Simulation summary

| crystal | system | functional | remark | average energy of the second-lowest Ti d state in the conduction band above the valence-band edge [eV] | E_min − E_VBM of the second-lowest Ti d level in the conduction band [eV] | second-lowest Ti d CB-level top, E − E_VBM [eV] | occupation of the second-lowest Ti d level in the conduction band [%] | on-site Ti contribution to the second-lowest Ti d state in the conduction band [%] |
|---|---|---|---|---|---|---|---|---|
| Ti-substituted 4H-SiC (P63mc, 2.78% of C atoms replaced, dopant density 1.3×10²¹ cm⁻³) | r2SCAN cell dimensions of the dopant-free crystal, periodic neutral dopants, k site 4-fold coordinated by Si, local point group m, spin-orbit effects excluded | HSE06 on r²SCAN geometries | not checked against measurements | 3.88 | 3.77 | 4.00 | 0.0 | 38 |
| InGaZnO4 (R3m) with Ti on 4% of the In sites (4.9×10²⁰ cm⁻³) | crystal with Ga and Zn in separate layers, periodic array of neutral dopants, at the undoped r2SCAN lattice, no spin-orbit coupling | TASK on r²SCAN geometries | not checked against measurements; dopant states pin the Fermi level, so the carrier count is an estimate | 3.48 | 3.38 | 3.51 | 0.0 | 83 |